Computed values

With r2SCAN+rVV10, we obtain for CdSnGeO₂Br₂ [Cm, monoclinic] a mean separation ⟨d⟩ between tin and its 3 closest neighbors of 2.223 Å and a mean separation ⟨d⟩ between germanium and its 3 closest neighbors of 2.057 Å. Calculations on Mg₂Sn₃PbAs₄ [Pm, monoclinic] with PBEsol yield a mean separation ⟨d⟩ between tin and its 3 closest neighbors of 2.758 Å and a mean separation ⟨d⟩ between lead and its 3 closest neighbors of 2.848 Å.